Task: estimate the r2SCAN+rVV10 with HSE06 band edges result for Fm-3m SrF2(111) on R-3m RbHoSe2(11-20), fit 2 (remark: 4f levels left out).
Answer: valence band step from the substrate to the film -4.81 eV and conduction band step from the substrate to the film 1.70 eV